Computed values

Compound & System & Theory & Remark & Result \\
\hline
amorphous oxide of Ga and Zn in the atomic ratio 1:1 & O atom (of a hydroxyl; neighbours Ga at 1.85 Å (which has 4 O), Zn at 1.97 Å (4 O); H at 0.984 Å; 0.98 Å from the defect) at interstitial H (charge +1; as a hydroxyl; nearest metals Ga at 2.4 Å, Zn at 2.5 Å, Ga at 2.6 Å, Zn at 3.1 Å and Zn at 3.1 Å) & HSE06 on r2SCAN geometries & such values missed their lab check; a learned potential made the glass; includes a lasting rearrangement of the glass; the sign means little, as η is near 1 & quadrupole coupling C_Q of ¹⁷O -6.29 MHz; field-gradient asymmetry η 0.95 \\
amorphous In-Ga-Zn oxide (In:Ga:Zn = 5:1:3) & O atom (bonded to 2 In and 2 Zn; 2.99 Å from the defect) at an O vacancy (charge 0; the missing O was bonded to 4 In; nearest metals In at 1.8 Å, In at 1.9 Å, In at 1.9 Å, In at 3.6 Å and In at 3.7 Å) & HSE06 on r2SCAN geometries & such values missed their lab check; a learned potential made the glass & quadrupole coupling C_Q of ¹⁷O 2.46 MHz \\
amorphous mixed oxide of indium, gallium and zinc in the atomic proportions 3:2:1 & O atom (bonded to 3 In and 1 Zn; 3.24 Å from the defect) at an O vacancy holding one H (charge +1; as H on metal; the missing O was bonded to 2 In, 1 Ga and 1 Zn; nearest metals In at 2.0 Å, In at 2.1 Å, Ga at 2.7 Å, Zn at 2.9 Å and Zn at 3.0 Å) & r²SCAN & such values missed their lab check; a learned potential made the glass; the sign means little, as η is near 1 & quadrupole coupling C_Q of ¹⁷O -3.15 MHz; field-gradient asymmetry η 1 \\
low-density a-InGaZnO$_4$ (ρ = 5.53 g/cm³) & O atom (bonded to 3 Ga; 2.68 Å from the defect) at two interstitial H from a split H2 (charge 0; as one H on metal and a hydroxyl; the metals nearest to either H are Zn at 1.7 Å, Zn at 1.7 Å, Zn at 2.3 Å, Ga at 2.4 Å and Ga at 2.6 Å) & HSE06 on r2SCAN geometries & such values missed their lab check; a learned potential made the glass & quadrupole coupling C_Q of ¹⁷O 4.47 MHz \\
amorphous In-Ga-Zn oxide (In:Ga:Zn = 2:3:1) & O atom (bonded to 2 In and 1 Ga at 1.86 to 2.18 Å), defect-free, quenched sample 7 & r2SCAN with semicore states & such values missed their lab check; a learned potential made the glass & quadrupole coupling C_Q of ¹⁷O 5.07 MHz \\
amorphous oxide of In and Zn in the atomic ratio 2:1 & O atom (bonded to 4 In; 3.67 Å from the defect) at an O vacancy (charge 0; the missing O was bonded to 1 In and 2 Zn; nearest metals Zn at 1.7 Å, In at 1.8 Å, Zn at 2.4 Å, In at 3.5 Å and In at 3.5 Å) & LAK on r2SCAN geometries & such values missed their lab check; a learned potential made the glass; includes a lasting rearrangement of the glass & quadrupole coupling C_Q of ¹⁷O -2.27 MHz \\
amorphous oxide of In and Ga in the atomic ratio 1:2 & O atom (bonded to 1 In and 2 Ga; 3.85 Å from the defect) at an O vacancy (charge +2; the missing O was bonded to 1 In and 2 Ga; nearest metals Ga at 1.7 Å, Ga at 2.0 Å, In at 2.5 Å, Ga at 3.0 Å and Ga at 3.0 Å) & LAK on r2SCAN geometries & such values missed their lab check; a learned potential made the glass & quadrupole coupling C_Q of ¹⁷O 5.05 MHz \\
amorphous oxide of Ga and Zn in the atomic ratio 2:1 & O atom (bonded to 2 Ga and 1 Zn; 3.51 Å from the defect) at interstitial H (charge +1; as a hydroxyl; nearest metals Zn at 2.4 Å, Ga at 2.5 Å, Ga at 2.8 Å, Ga at 2.8 Å and Ga at 2.9 Å) & LAK on r2SCAN geometries & such values missed their lab check; a learned potential made the glass; includes a lasting rearrangement of the glass & quadrupole coupling C_Q of ¹⁷O 2.03 MHz \\